DFT results

Crystal; System; Method; Remark; Result
clean Ta-terminated θ-TaN(0001) surface with an adsorbed Co_6 cluster; best structure from the search, no reaction with the substrate; RPBE; the same calculation in r2SCAN+rVV10 missed its lab check; "per-atom dissociation energy of the supported cluster into isolated adatoms 0.01 eV; reaction energy for cluster(N) → cluster(N−1) + isolated adatom, all adsorbed 0.22 eV; energy per atom relative to the bulk metal -0.08 eV; binding energy per atom relative to free atoms (positive = bound) 4.44 eV; fragmentation energy into adsorbed clusters of 4 and 2 atoms 0.36 eV; fragmentation energy into adsorbed clusters of 3 and 3 atoms 0.28 eV"
gaseous Mo(CH2CHCH2)Cp(CO); -; ωB97M-V//ωB97X-D3(BJ); -; spin multiplicity of the ground state 1
AlN; missing Al atom complexed with the H interstitial, charge 0, spin 1, about Cs symmetry, nucleus: Al with 4 N at 1.87 to 1.89 Å, 1.87 Å from the atom with the most spin, mean of 2 alike, the lower in isotropic coupling's size of 2 such; r2SCAN on HSE06 geometries; the isotropic part lacks core polarization; "isotropic hyperfine parameter a for ²⁷Al -13.3 MHz; axial part b of the aluminum-27 hyperfine interaction (A∥ = A_iso + 2b) 0.32 MHz"
single gas-phase pair of neutral Be and Rb atoms; most stable electronic state found; scalar-relativistic r2SCAN; -; "HOMO energy at 0.35 Å -3.30 eV; HOMO energy at 0.4 Å -3.25 eV; HOMO energy at 0.45 Å -3.26 eV; HOMO energy at 0.5 Å -3.31 eV; HOMO energy at 0.6 Å -3.35 eV; HOMO energy at 0.7 Å -3.10 eV"
clean Si(001)-(2×1); reaction SiH3CH3(g) → SiH2CH3* + H* (dissociative adsorption) at neighbouring atoms of two dimers in one row (bare Si and bare Si), periodic surface cell, 2.36 nm²; RPBE//r2SCAN+rVV10; "not checked against measurements; a state with two lone dangling bonds may have a lower, spin-polarized form"; reaction energy relative to the separated reactants -1.37 eV
B/P co-doped amorphous silica (3 B and 2 P per 14 Si, Si28B6P4O75 supercell); reaction Si-O + HF → Si-F + H-O of one molecule with one Si-O bond, for cleavage of one 1.6 Å bond selected for a low transition-state energy, where the attacked Si has 4 O neighbors and the departing O has 2 Si neighbors, with an Si–O–Si angle of 138°; PBE0-D3(BJ) on r2SCAN+rVV10 geometries; "barely checked against measurements; the glass is a bond-switching model; probably about 0.2 eV too low, to judge by coupled cluster on molecules; the highest of 2 saddles"; "energy of the transition state with respect to the separated reactants (free molecule and glass) 0.65 eV; E_TS − E(lowest state of the molecule beside the bond) 0.91 eV"
electron-impact ion-pair formation from gas-phase RuO2F giving RuO2⁺ and F⁻; -; ωB97M-V//ωB97X-D3(BJ); not checked against measurements; thermodynamic threshold energy at 0 K 10.60 eV
unsupported 5-cation-layer HfO2 (111) slab cleaved from the centrosymmetric orthorhombic Pbcn phase; Miller indices referred to a 4.9 × 5.7 × 5.2 Å cell, under +3% biaxial strain, clean surfaces; r2SCAN+rVV10; not checked against measurements; "layer-resolved ECoN averaged over both slab faces, cation layer 1 from the surface 4.7; layer-resolved ECoN averaged over both slab faces, cation layer 2 from the surface 5.8; layer-resolved ECoN averaged over both slab faces, cation layer 3 from the surface 5.8"